Computed values

According to r²SCAN-D4//ωB97X-D3(BJ), the post-reaction complex of the ligand exchange MoO$_2$F$_2$ + TiCl$_4$ → MoO$_2$ClF + TiCl$_3$F in the gas phase (singlet state) (remark: not checked against measurements) has an enthalpy minus the summed enthalpies of the isolated reactants, all at 298 K of -41.1 kJ mol⁻¹. According to collision-limit rate theory on ωB97M-V//ωB97X-D3(BJ), the homogeneous gas reaction in which Ta(CH$_3$O)$_5$ and Al(CH$_3$)$_3$ swap ligands to yield Ta(CH$_3$O)$_4$(CH$_3$) and Al(CH$_3$O)(CH$_3$)$_2$ (remark: not checked against measurements; no saddle was found, and the real rate may be far lower; the pair may be trapped as a complex) has an upper bound on log10(k$_∞$/cm³ molecule⁻¹ s⁻¹) at 100 °C of -9.6, an upper bound on log10(k$_∞$/cm³ molecule⁻¹ s⁻¹) at 200 °C of -9.6, an upper bound on log10(k$_∞$/cm³ molecule⁻¹ s⁻¹) at 300 °C of -9.5 and an upper bound on log10(k$_∞$/cm³ molecule⁻¹ s⁻¹) at 400 °C of -9.5. According to PBE0-D3(BJ) on r²SCAN+rVV10 geometries, the reaction Sr-O + HF → Sr-F + H-O of one molecule with one Sr-O bond in non-crystalline SrTiO$_3$ (one representative site: d(Sr–O) = 2.66 Å, attacked Sr neighbors 6 O, leaving O neighbors 1 Ti + 3 Sr, ∠Sr–O–X = 96°, 98°, 107° from this bond) (remark: the same calculation in r2SCAN+rVV10 missed its lab check on reaction energies; a learned potential made the glass; other bonds change too; the search is unsure in glasses with a metal; the molecule falls apart with no barrier) has an energy of reaction from the separated gas molecule and glass, negative when energetically favored of -0.90 eV. According to TASK on r²SCAN geometries, N-doped ZnSe (F-43m, 3.4×10²⁰ cm⁻³, 1.56% of Se sites substituted) (regularly spaced neutral dopants, constrained to the pristine r2SCAN cell, no SO coupling) (remark: the same calculation in HSE06 missed its lab check) has an upward shift of the absorption onset energy of 0.065 eV, a hole effective mass from the plasma frequency of 0.711 m_e and a Drude plasma frequency of 0.816 eV. At the r²SCAN molecular dynamics level, the recoil ejection of Cl from the surface of clean amorphous InGaZnO$_4$ after addition of HCl at 6.0 nm⁻² (single trajectory, Cl bonded to 1 surface Zn atom and 0.59 Å lower than the highest atom, given 5.093 eV of kinetic energy along the outward normal, 1.16 nm² supercell, T = 0 K) (remark: a learned potential made the glass) shows a force on Cl at 101.8 fs (positive back toward the surface) of 0.24 eV/Å. At the HSE06 level, S$_{\mathrm{O}}$ in α-quartz germanium dioxide (total magnetic moment 0 μB for q = +2 and 1 μB for q = +1, metastable configuration at q = +2) (remark: the same atoms are lower as another defect; a lower electronic state was found; such values missed their lab check) shows an energy released on relaxing charge state +2 from the equilibrium geometry of charge state +1 to its own of 2.42 eV and an energy released on relaxing charge state +1 from the equilibrium geometry of charge state +2 to its own of 3.09 eV. At the PBEsol on rescaled r²SCAN geometries level, one sulfur atom captured by a single vacancy in ruthenium (Ru) (P6$_3$/mmc) (exposed to S$_2$ gas at 1 bar, equilibrium vacancy population, compound formation suppressed) (remark: not checked against measurements) shows a base-10 logarithm of the solid solubility of sulfur at 100 °C in atoms per matrix atom of -15.3, a base-10 logarithm of the solid solubility of sulfur at 400 °C in atoms per matrix atom of -10.0 and a base-10 logarithm of the solid solubility of sulfur at 800 °C in atoms per matrix atom of -7.5. According to PBEsol, the band of the antisymmetric deformation of CH3 bonded to O (6 modes per cell) at the reacting site before the step O-Hf(OMe)3* → O-HfH(OMe)2* + H2C=O (earlier: Hf(OMe)4 monomer binds at O-H and loses OMe as MeOH) on low-cristobalite SiO$_2$(101) (single-silanol coverage: 4.9 nm⁻²) (computational cell 1.6 nm² in area) (remark: not checked against measurements; rough, from few k-points) has a per-cell infrared absorption intensity summed over x and y in the surface plane of 20 km/mol. At the G0W0@ωB97X-D3(BJ)//ωB97X-D3(BJ) level, gaseous Sc(NMe2)2(OH) (name: bis(dimethylamido)(hydroxo)scandium) (remark: not checked against measurements) shows a binding energy of occupied level 7, counted from the highest, with levels of like energy grouped of 12.9 eV, a binding energy of occupied level 8, counted from the highest, with levels of like energy grouped of 13.5 eV, a binding energy of occupied level 9, counted from the highest, with levels of like energy grouped of 14.7 eV, a binding energy of occupied level 10, counted from the highest, with levels of like energy grouped of 15.1 eV, a binding energy of occupied level 11, counted from the highest, with levels of like energy grouped of 15.1 eV and a binding energy of occupied level 12, counted from the highest, with levels of like energy grouped of 15.5 eV. At the r²SCAN-D4/SMD//B3LYP-D4 with no outer waters level, the aqueous equilibrium [Sb(OH)6]⁻ + H3PO4 ⇌ [Sb(H2PO4)(OH)5]⁻ + H2O (ligand, in any protonation state: phosphate) (remark: not checked against measurements, and ωB97M-V/SMD's mean absolute error on binding constants is 9.3 log units) shows a logarithm of the equilibrium constant (log_10 K) at 25 °C of 8.1. At the r²SCAN+rVV10 level, an unsupported (111) nanosheet comprising 3 cationic layers of orthorhombic Pca21-Hf$_{0.5}$Zr$_{0.5}$O$_2$ (polar c axis, alternating Hf/Zr planes, 4 × (O → 2 F) per 45 Å² surface cell on each side) (remark: not checked against measurements; includes the effect of the field from its faces' net charge; it may have no barrier to the lower form; only metastable) shows a surface excess stress per side of the slab, parallel to the 7.14 Å cell axis (negative if compressive) of -0.47 N/m, an excess stress per surface transverse to the 7.14 Å cell edge (positive values tensile) of -0.50 N/m and an excess shear stress per face along the 7.14 Å cell edge (absolute value) of 0.13 N/m. According to RPBE//r²SCAN+rVV10, the ligand transfer F* + SiCl4 → Cl* + SiFCl3, which hands Cl to a top Zr atom (originally bonded to 5 F and 3 O; already with 1 Cl in place of as many F) on fluorinated monoclinic ZrO2(-111), with 18.0 F per nm² (1.33 nm² cell) (remark: not checked against measurements; the starting surface has a lower form; the surface is metastable, as it has a lower form) has a reactant adsorption energy before reaction (negative means binding) of 0.34 eV, an energy of reaction from the isolated reactants to the adsorbed products, without desorption of 1.74 eV and a reaction energy with the surface in its lowest-energy configuration found, separated reactants to separated products of 0.30 eV. At the PBEsol ΔSCF on r²SCAN+rVV10 geometries level, a Zr atom (in C4H12N2Zr; bonded to 2 N, and to 4 O of the surface) of the adsorbed product of the step O-H* + O-Zr(NMe2)3* → (O)2Zr(NMe2)2* + HNMe2 (earlier: Zr(NMe2)4 binds at O-H and loses NMe2 as HNMe2) on hydroxylated m-HfO$_2$($\bar{1}$11) with terminal and bridging OH coverages of 2.3 and 2.3 nm⁻² (areal coverage of 0.76 per square nanometer) (remark: not checked against measurements; the product may have lower forms; less sure for a transition metal in a compound) shows a Zr 3d5/2 CLS relative to Zr bonded to 4 N in gaseous TDMAZ of 0.34 eV. At the HSE06 on r²SCAN geometries level, an O atom (bonded to 1 In, 2 Ga and 1 Zn; 3.06 Å from the defect) at interstitial H (charge +1; as a hydroxyl; nearest metals Ga at 2.4 Å, Ga at 2.4 Å, Zn at 2.4 Å, Ga at 2.8 Å and Zn at 3.1 Å) in non-crystalline In–Ga–Zn oxide with [In]:[Ga]:[Zn] = 1:4:1 (remark: such values missed their lab check; a learned potential made the glass) shows a ¹⁷O quadrupolar coupling constant C_Q of 2.54 MHz. At the HSE06 on r²SCAN+rVV10 geometries level, Hf$_{0.5}$Zr$_{0.5}$O$_2$:Sr (Pca2₁, 3.12% cation-site substitution, 1.56% of O sites vacant for charge balance) ((111) layer under equibiaxial strain of 0%, one Zr$_{16}$Hf$_{15}$SrO$_{63}$ special quasi-random cell, domain-wall-free switching with interchange of spacer and polar sublayers) shows a computed energy gap (at the transition state) of 5.4 eV. According to HSE06+D3(BJ)//r²SCAN+rVV10, Pd_4 supported on CH$_3$-passivated Si(111), every top-layer Si atom capped by a single CH$_3$ (most stable cluster geometry obtained, surface reaction not included) (remark: the same calculation in r2SCAN+rVV10 missed its lab check; an atom lies within the surface; the lowest form lies wholly beneath the top layer; the flat form isn't level) has an E$_b$/n relative to isolated gas-phase atoms (positive = bound) of 3.47 eV. According to ωB97M-V/C-PCM//B3LYP-D4, OH⁻-mediated In–N bond scission in the InN model cluster In(OH)F(H$_2$O)-NHIn(OH)$_2$(H$_2$O) in water (microsolvated by 3 additional H2O, c(etchant) = 1 mol/L, bond hydrolysis) (remark: this method missed its lab check; the metal has fewer neighbors than in many solids, so may react far more easily than its film; the metal may hold too few waters; ωB97M-V's barriers on metals are below measured ones; forms with a further bridge, which can be much lower, were left out) has a largest free energy barrier at 25 °C measured from the reactants or any preceding minimum of 66.1 kJ mol⁻¹ and a log10(k$_{Eyring}$/s⁻¹) per bond at 25 °C with 1 mol/L etchant of 1.2. According to r²SCAN+rVV10, an O atom (bonded to C, and to Si of the surface) of intact adsorbed Cr(CO)6 on bare NiSi(010), in the setting Pnma, whose b is the shortest axis (coverage 0.89 per nm²) (remark: the thin slab distorts; the surface is metastable, as it has a lower form; at best metastable, as a reacted form is lower) has an oxygen–carbon bond length of 1.37 Å, a bond length between adsorbate O and surface Si of 1.68 Å and a vertical position with respect to the top non-H surface atom prior to adsorption of 1.4 Å. At the r²SCAN on HSE06 geometries level, the (Fe$_{\mathrm{Ga}}$–P$_{\mathrm{N}}$) defect complex in wurtzite gallium nitride (charge 0, spin 5/2, about C3v symmetry, nucleus: N with 3 Ga at 1.94 Å and 1 Fe at 1.95 Å, 1.95 Å from the atom with the most spin, mean of 3 alike) (remark: in a test radical the isotropic part was over 25% off the all-electron value) shows a ¹⁴N Fermi contact hyperfine constant of 5.49 MHz and a ¹⁴N anisotropic hyperfine constant b (A∥ = a + 2b) of 0.94 MHz. At the r2SCAN level, an O atom (neighbours Ga at 1.83 Å (which has 4 O), Ga at 1.86 Å (4 O), In at 2.17 Å (5 O); 2.64 Å from the defect) at an O vacancy (charge 0; the missing O was bonded to 2 In and 2 Ga; nearest metals Ga at 1.5 Å, In at 1.8 Å, In at 2.2 Å, Ga at 2.5 Å and Ga at 3.7 Å) in amorphous indium gallium oxide with an atomic In:Ga ratio of 1:2 (remark: not checked against measurements; a learned potential made the glass; with the core hole its sign may differ) shows an O 1s BE shift (initial state only) vs. mean O BE of the defect-free film of 0.75 eV and an initial-state O 1s core-level binding energy shift relative to the same atom in the defect-free structure of 0.57 eV. According to optB88-vdW//rev-vdW-DF2, the reaction CH$_2$OH* → CHOH* + H* on Al-terminated D023-ZrAl$_3$(110) (remark: the same calculation in rev-vdW-DF2 missed its lab check) has an activation energy from the adsorbed reactant of 1.47 eV. At the HSE06 level, oxygen vacancy with 2 incorporated hydrogen atoms near the interface of amorphous Al$_2$O$_3$ on amorphous SiO$_2$ (depth in a-SiO$_2$ = 1.7 Å, relative to interface 1) (remark: one site in one model; not checked against measurements) shows a DFT reaction energy of passivation against H$_2$ molecules, E$_F$ at mid-gap in amorphous Al$_2$O$_3$ (negative values exothermic) of -1.33 eV. At the r2SCAN level, a polar-face SiO$_2$/4H-SiC structure with one Si atom near the interface replaced by Al (in 4H-SiC at a depth of 1.4 Å from its C-face (000$\bar{1}$) interface with SiO$_2$ (no. 2), 4 C in the site's first shell) (remark: one site in one model; the same calculation in HSE06 missed its lab check) shows an E(0/-1) − E$_V$ in terms of the 4H-SiC valence band edge of 0.61 eV. At the HISS level, near-interface trivalent silicon (two Si back bonds, one O back bond), HfO$_2$/SiO$_2$ bilayer on Si(001) (0.6 Å into the Si from interface 1, the upper (001) face of Si against SiO2, total charge +1, reaction: Si-H → bare Si + H in a nearby bond) (remark: one path at one site in one model; the products have a lower arrangement; the same calculation in HSE06 missed its lab check) shows a ΔE$_{FS}$ vs. neutral passivated site and a hole at the Si valence band maximum of 1.77 eV. At the rev-vdW-DF2 level, the band of the Ge-H stretch of GeH bonded to three Ge (one mode per cell) at the reacting site after the step S-H* + MoO2Cl2 → S-MoO2Cl* + HCl on (SH + H)/Ge(100)-(2×1) with one pair on every dimer and all pairs oriented alike along the row (computational cell 1.3 nm² in area) (remark: the product may have lower forms) shows an average length of the bonds undergoing the stretching vibration of 1.553 Å. At the HISS level, a Si dangling bond (backed by three Si) near the interface of HfO2 on Si(001) (0.6 Å into the Si from interface 1, the upper (001) face of Si against HfO2, total charge 0, reaction: Si-F + H2O → Si-OH + HF) (remark: one path at one site in one model; the bonds that change differ from those named; an end point may not be fully relaxed; more than one step, with one saddle converged; the path dips below its end; not checked against measurements) shows a reverse barrier of 0.47 eV. According to LDA, antipolar orthorhombic (Pbca) Hf0.5Zr0.5O2 with S on 1.56% of the anion sites (zero stress, one Hf$_{16}$Zr$_{16}$O$_{63}$S special quasirandom structure (SQS)) (remark: not checked against measurements) has a pseudocubic short-axis length of 4.986 Å, an intermediate axis length of the pseudocubic unit cell of 5.023 Å and a longest pseudocubic lattice constant of 5.211 Å. According to r2SCAN, a vacancy of Al next to a vacancy of N in wurtzite AlN (P63mc) (net spin 1 μB at charge +3 and 0 μB at charge +2, in a metastable form at charge +2) (remark: the spin is unsure; may be a broken-symmetry spin state; one charge would lose its carrier to a band; such values missed their lab check) has a full width at half maximum of the emission band at 0 K for electron capture at charge +3 of 0.46 eV. According to optB88-vdW//rev-vdW-DF2, atomic H adsorbed on Al/Ni-terminated NiAl(110) precovered with 8.5 H per nm² (1.64 nm² cell) (remark: the same calculation in rev-vdW-DF2 missed its lab check on clean surfaces; the clean surface's cell may differ in width) has an adsorption energy difference from the bare surface (positive if weaker) of 0.21 eV. According to harmonic transition-state theory on r²SCAN+rVV10//rev-vdW-DF2, CH$_3$CH(CH$_3$)OH(ads) → CH$_3$CH(CH$_2$)OH(ads) + H(ads) on Mo(110) at a N(CH$_3$)$_2$ precoverage of 4.5 nm⁻² (slab area 1.12 × 10⁻¹⁴ cm² per cell) (remark: the same calculation in rev-vdW-DF2 missed its lab check on clean surfaces' barriers; the layer rearranges into a higher form than its reference, and a lower one may exist; may be too fast, as any rise to the separated fragments isn't counted) has a log10(k$_f$/s⁻¹) at 200 °C of 2.7, a log10(k$_f$/s⁻¹) at 300 °C of 4.1, a log10(k$_f$/s⁻¹) at 400 °C of 5.0 and a log10 of the reactive sticking coefficient at 300 °C, neglecting site blocking by the layer of -8.8. At the r2SCAN level, K$_{\mathrm{Pd}}$ in palladium silicide (Pd$_2$Si) (P$\bar{6}$2m) (most stable of the symmetry-inequivalent sites, chemical-potential limits from the pure elements or the onset of spontaneous vacancies, other compounds neglected) (remark: not checked against measurements) shows a solution energy of K under Pd-rich conditions, relative to bulk K of 2.51 eV and a solution energy of K under Si-rich conditions, relative to bulk K of 1.47 eV. At the G0W0@ωB97X-D3(BJ)//ωB97X-D3(BJ) level, gaseous InMe2(iPr-amd) (name: (N,N'-diisopropylacetamidinato)dimethylindium) (remark: not checked against measurements) shows a binding energy of occupied level 20, counted from the highest, with levels of like energy grouped of 18.7 eV, a binding energy of occupied level 21, counted from the highest, with levels of like energy grouped of 20.1 eV, a binding energy of occupied level 22, counted from the highest, with levels of like energy grouped of 21.0 eV, a binding energy of occupied level 23, counted from the highest, with levels of like energy grouped of 22.3 eV, a binding energy of occupied level 24, counted from the highest, with levels of like energy grouped of 22.9 eV and a binding energy of occupied level 25, counted from the highest, with levels of like energy grouped of 23.0 eV.